Simulation summary

formula & theory & remark & interfacial work of separation [J/m2] & adhesion energy W$_{ad}$ (capped at twice the metal's surface energy) [J/m2] & Young's contact angle [°] & experiment \\
\hline
Cu(001) coating on diamond-structured C(001) & r2SCAN+rVV10 & this method failed its lab check & 2.76 & 2.76 & 69 & Cu on C (graphite): work of adhesion = 0.315 J/m² (liquid metal, contact angle) \\